Computed values

Task: estimate the r2SCAN, with independent particles result for Zr6Al2N in Fm-3m.
Answer: film's extinction coefficient k at 365 nm 2.65 and film's refractive index n at 365 nm 2.34

Q: What does r2SCAN+U with the gap of HSE06, with independent particles give for trigonal Rh2WO6 in P321, #150?
A: The film's extinction coefficient k at 365 nm is 1.29 and the film's refractive index n at 365 nm is 3.45.